Simulation summary

Cmc21 Gd3GaO6(110) on Pna21 MgSiN2(010)
functional: r2SCAN+rVV10
work of separation W_sep: 1.90 J/m2
shortest nearest-neighbor distance across the interface: 1.67 angstrom
interface dipole potential step ΔV: -1.22 eV

Nd2O2Se(0001) [P-3m1] deposited on MgMoO4(110) [C2/m]
functional: r2SCAN+rVV10
work of separation W_sep: 0.968 J/m2
shortest nearest-neighbor distance across the interface: 2.02 angstrom
interface dipole potential step ΔV: -0.399 eV

As2Se3(010) [P2_1/c] deposited on WSe2(0001) [P6_3/mmc], coincidence cell 2
functional: r2SCAN+rVV10
work of separation W_sep: 0.287 J/m2
shortest nearest-neighbor distance across the interface: 3.30 angstrom
interface dipole potential step ΔV: 0.0310 eV

WSe2/HfSSe bilayer
functional: HSE06 with r2SCAN's spin-orbit shift
calculated band gap of HfSSe: 1.41 eV
calculated band gap of WSe2: 1.72 eV

Ir(001) on ZnO(11−20) (wurtzite structure)
functional: r2SCAN+rVV10
interface spacing: 1.97 angstrom

IrO2(100) [P4_2/mnm] deposited on Ni3Se2(10-11) [R32]
functional: r2SCAN+rVV10
work of separation W_sep: 1.34 J/m2
shortest nearest-neighbor distance across the interface: 1.86 angstrom
contact potential V_c: 1.65 eV

CaI2(0001) [P-3m1]/MoTe2(0001) [P6_3/mmc] interface
functional: r2SCAN+rVV10 with HSE06 band edges
valence band offset (CaI2 relative to MoTe2): -1.85 eV
conduction band offset (CaI2 relative to MoTe2): 1.22 eV

Heusler Fe2MnSi(110) slab
functional: DFT (r2SCAN)
E_vac − E_F: 4.71 eV